Calculations on Ga on In's site with added H near the interface of amorphous HfO2 on amorphous In2O3 (3.1 Å into the amorphous In2O3 from interface 1) with DFT-r2SCAN (remark: one site in one model; not checked against measurements) yield a binding energy relative to interstitial H 4.9 Å into amorphous In2O3, bound positive, Fermi level at the amorphous In2O3 valence band edge of -0.17 eV, an EB, positive when bound, relative to interstitial H 4.9 Å deep in amorphous In2O3, EF at the centre of the amorphous In2O3 gap of -0.17 eV and a binding energy versus interstitial H 4.9 Å into amorphous In2O3, positive if bound, n-type limit with EF at the a-In2O3 CBM of 0.19 eV.